First-principles data

Calculations on MoRh<sub>5</sub>Ga<sub>4</sub> [P4/mmm] with DFT-r2SCAN yield an imaginary part of the dielectric constant due to interband transitions at 3 eV of 16 and an imaginary part of the dielectric constant due to interband transitions at 5 eV of 6.6.